Simulation summary

Formula  Symmetry  Method  Remark  Mixing enthalpy with respect to R-3 AgBiO₃ and R-3 LiBiO₃ [meV atom⁻¹]
LiAgBi₂O₆  R3, #146  PBEsol  doubtful: the cell and its end members may not have kept one structure  7.867